First-principles data

transition-state theory on r²SCAN+rVV10 gives the reaction HfCp(NMe2)3 → Hf(C5H5)(NMe2)2* + NMe2* (HfCp(NMe2)3 = (cyclopentadienyl)tris(dimethylamido)hafnium) at a full inhibitor layer of butyl(dimethylamino)dimethylsilane (bound by SiMe2(nBu)(NMe2) → SiC8H20N* + ½ H2; 1.9 per nm²) on bare Ru(0001) (1.57 nm² cell, gas at 10 Pa) (remark: not checked against measurements; the inhibitors move aside, over an unknown barrier; with estimated vibrations) a log10 of the prefactor of the reaction from the adsorbed state in s⁻¹ (250 °C) of 8.4 and a log10 of the rate constant of the reaction from the adsorbed state in s⁻¹ (250 °C) of -16.3.

optB88-vdW//r²SCAN+rVV10 gives H2O adsorbed on a full inhibitor layer of 1,3-dimethylimidazol-2-ylidene (bound by IMe → C5H7N2* + ½ H2; 3.4 per nm²) on bare tungsten(110) (slab cell with a surface area of 1.48 nm²) (remark: r2SCAN+rVV10 missed its lab check on layers' densities and losses) a molecular adsorption energy (negative if bound) of -0.38 eV.

transition-state theory on ωB97M-V//r²SCAN+rVV10 gives bis(1-dimethylamino-2-propoxo)nickel adsorbed on a full inhibitor layer of (dimethylamino)trimethylsilane (bound by SiMe3(NMe2) + H* → SiC3H9* + C2H7N; 0.7 per nm²) on methylated amorphous SiO2 (a model of SiOCH), with 2.8 Si-CH3 and 1.4 OH per nm² (1.45 nm² cell, gas at 10 Pa) (remark: not checked against measurements; one patch of a glass that a learned potential made; the slab may have a lower form; with estimated vibrations) a log10 of the equilibrium fractional coverage by the intact molecule, ignoring reactions (250 °C) of -6.3.

ωB97M-V//r²SCAN+rVV10 gives the reaction Mo(CO)6 → MoC6O6* (in which its C bonds to the surface's O) on aminated m-HfO2(001) with 3.8 bridging NH2/nm² and 3.8 bridging OH/nm² (slab cell with a surface area of 1.06 nm²) (remark: r2SCAN+rVV10 missed its lab check on barriers; the slab has a lower form) an activation barrier (from the adsorbed state) of 0.73 eV and a transition-state energy (relative to the separated reactants) of 0.03 eV.

transition-state theory on rev-vdW-DF2//r²SCAN+rVV10 predicts that the reaction RuCpEt(CO)2 → Ru(C5H5)(CO)2* + Et* (RuCpEt(CO)2 = dicarbonyl(cyclopentadienyl)(ethyl)ruthenium) on bare copper(111) (0.88 nm² slab cell, gas phase at 10 Pa) (remark: this method missed its lab check on sticking probabilities; a lower path may exist; the product can fall back, so it assumes a further step that takes 1 s; the saddle may be that of another motion) has a log10 of the net rate per site in s⁻¹, ignoring competing reactions (150 °C) of -4.6, a log10 of the net rate per site in s⁻¹, ignoring competing reactions (250 °C) of -3.8, a log10 of the net rate per site in s⁻¹, ignoring competing reactions (350 °C) of -4.5 and a log10 of the net rate per site in s⁻¹, ignoring competing reactions (450 °C) of -5.6.

transition-state theory on rev-vdW-DF2//r²SCAN+rVV10 predicts that the reaction Ru(tmm)(CO)3 → Ru(tmm)(CO)2* + CO* (Ru(tmm)(CO)3 = tricarbonyl(trimethylenemethane)ruthenium) at a full inhibitor layer of 2,2,6,6-tetramethyl-3,5-heptanedione (enol) (bound by Hthd → C11H19O2* + ½ H2; 1.7 per nm²) on bare (100) face of TiN (1.78 nm² slab cell, gas phase at 10 Pa) (remark: not checked against measurements; from a constrained structure, not a true saddle; the product can fall back, so it assumes a further step that takes 1 s; with estimated vibrations) has a log10 of the net rate per site in s⁻¹, ignoring competing reactions (150 °C) of -18.8, a log10 of the net rate per site in s⁻¹, ignoring competing reactions (250 °C) of -17.9 and a log10 of the net rate per site in s⁻¹, ignoring competing reactions (350 °C) of -17.1.